crystal & space group & system & method & remark & result \\
\hline
Mg5Zn2 & Ibam & interstitial H & DFT-r2SCAN & in a cell of 14 atoms & binding energy of an extra hydrogen atom to the host lattice -0.22 eV; effective volume of one added hydrogen atom 3.4 Å3 \\
SrMg$_4$Zn & Pmma, No. 51 & H$_\text{i}$ & DFT-r2SCAN & - & binding energy of an extra hydrogen atom to the host lattice 0.40 eV; effective volume of one added hydrogen atom -1.4 Å3; change in total magnetic moment of the cell on adding one H atom 0.00 μB \\